DFT results

With r2SCAN+rVV10, we obtain for the monoclinic ordered ZnSn0.5Ge0.5N2 (010) surface (space group #7) a specific surface energy of 1.96 J m⁻².
Calculations on Pt2B (space group P-3m1) with r2SCAN+D4 yield a compression modulus of 235 GPa.
Calculations on Sc2Mo3O12 (space group Pbcn) with r2SCAN yield a shear modulus of elasticity of 24 GPa and a Young modulus of 57 GPa.
Calculations on La6N5F (space group C2/c) with r2SCAN yield an average volume per atom of 18.4 Å3/atom.
With r2SCAN, we obtain for cristobalite-type boron phosphate (space group #82) a mass density of 2.79 g/cm3, a ΔE vs. competing phases of -185 meV/atom and a cohesive energy (E_coh) of 5.97 eV/atom. In the lab, it shows a density of 2.804 g/cm³ (tetragonal, X-ray density, grown by chemical transport).
Calculations on hexagonal Hf3B2Te (space group #194) with r2SCAN yield a shear modulus of elasticity of 95 GPa and a Young modulus of 233 GPa.
Calculations on monoclinic HfTi2TaNbC4N (space group #8) with r2SCAN yield a compression modulus of 284 GPa.
With r2SCAN, we obtain for the monoclinic Cu21W11Se4S40 (001) surface (space group #5) a specific surface energy of 0.56 J m⁻².
With r2SCAN, we obtain for monoclinic AgAlP2S6 (space group #5) a calculated bandgap of 2.22 eV.
With r2SCAN, we obtain for the (001) surface of VReN3 (space group Cmcm) a specific surface energy of 1.67 J m⁻².
Calculations on monoclinic Ni9Pd2B10 (space group #12) with r2SCAN yield a shear modulus of elasticity of 101 GPa and a Young modulus of 266 GPa.
With r2SCAN, we obtain for orthorhombic LuGe2O5F (space group #62) a shear modulus of elasticity of 103 GPa and a Young modulus of 263 GPa.
With r2SCAN, we obtain for K2(NO2)(NO3) (space group Pmn21) a shear modulus of elasticity of 6 GPa and a Young modulus of 16 GPa.
With HSE06+D3, we obtain for triclinic Au3IrSb4P8F48 (space group #2) an average volume per atom of 16.2 Å3/atom.
With r2SCAN, we obtain for the orthorhombic Cs2Cu2ThS4 (010) surface (space group #55) a specific surface energy of 0.23 J m⁻².
Calculations on orthorhombic Cs3In2Sb3 (space group #63) with r2SCAN yield a shear modulus of elasticity of 11 GPa and a Young modulus of 26 GPa.
With RPBE, we obtain for the trigonal PdPt3Sn4 (10-10) surface (space group #164) (slab: large) a RPBE adsorption energy of H of -0.08 eV, a RPBE adsorption energy of S of 0.01 eV and a ΔE_H* − ΔE_S* (RPBE) of -0.09 eV.
Calculations on trigonal Ti5V7Ge8C8 (space group #164) with r2SCAN yield an average volume per atom of 12.4 Å3/atom.
Calculations on the monoclinic barium bismuthate (100) surface (space group #12) with r2SCAN+rVV10 yield a WF of 3.01 eV.
Calculations on orthorhombic CsAgUSe3 (space group #63) with r2SCAN+rVV10 yield a ⟨γ⟩_Wulff of 0.46 J m⁻², an area fraction of the dominant facet family in the Wulff shape of 43 %, a flatness of the equilibrium crystal shape of 1.42, a particle elongation (Gibbs–Wulff construction) of 1.01, a degree of sphericity of the equilibrium crystal habit of 0.87 and an energy of formation for a particle 5 nanometres in size of -1.193 eV/atom.
With r2SCAN, we obtain for the orthorhombic Pr3AsO6 (110) surface (space group #36) a specific surface energy of 0.79 J m⁻².
With r2SCAN, we obtain for layered perovskite calcium pyroniobate (space group #4) a shear modulus of elasticity of 68 GPa and a Young modulus of 172 GPa.
With r2SCAN, we obtain for monoclinic Ag7(SeO4)4 (space group #5) a net magnetization of 0.04 μB per atom.
With HSE06, we obtain for a neutral selenium vacancy in orthorhombic Cu2MgSiSe4 (space group #31) a M_tot(with vacancy) − M_tot(pristine) of 0.00 Bohr magnetons.
Calculations on cubic InCl (indium(I) chloride) (space group #221) with r2SCAN+rVV10 yield a mass density of 4.66 g/cm3, a ΔE vs. competing phases of 58 meV/atom and a cohesive energy (E_coh) of 2.93 eV/atom. Experiment gives InCl (P213) a density of 4180 kg/m³ (298 K) and a cohesive energy of 2.95 eV per atom.
With r2SCAN+U, we obtain for monoclinic USbO5 (space group #15) a maximum local magnetic moment of 0.84 Bohr magnetons, a saturation magnetization of 0.00 T and an energy of the lowest non-ferromagnetic order relative to the ferromagnetic state of -1 meV per magnetic atom.
With r2SCAN+D4, we obtain for NbSb2O5Cl (space group P-1) an enthalpy of formation of -1.96 eV/atom.
Calculations on hexagonal Rh2SbTe (space group #187) with r2SCAN+rVV10 yield an enthalpy of formation of -0.43 eV/atom.
Calculations on rhombohedral Mn2O3 (manganese sesquioxide) (space group #148) with r2SCAN yield a mass density of 5.18 g/cm3, a ΔE vs. competing phases of 24 meV/atom and a cohesive energy (E_coh) of 5.05 eV/atom. In the lab, Mn2O3 (Ia-3) shows a cohesive energy of 2267.9 kJ/mol (enthalpy of atomisation at 298 K). In the lab, Mn2O3 (bixbyite, Tl2O3 type, Ia-3) shows a density of 5.032 g/cm³ (298 K, X-ray density).
With r2SCAN+rVV10, we obtain for monoclinic Na2YBiTe4 (space group #10) a net magnetization of 0.00 μB per atom.
With r2SCAN, we obtain for Ta2Pb (space group P4/nmm) a net magnetization of 0.00 μB per atom.
With r2SCAN, we obtain for Zr4Be2Ge6TeS (space group P4mm) an enthalpy of formation of -0.71 eV/atom.